[DFT-LDA] Ba2CaTa2O8 (barium calcium tantalum oxide) [R-3m] (remark: doubtful: it includes the strain energy of another functional's geometry): enthalpy of mixing ΔH_mix from the R-3m end members Ba3Ta2O8 and Ca3Ta2O8 = 58.72 meV per atom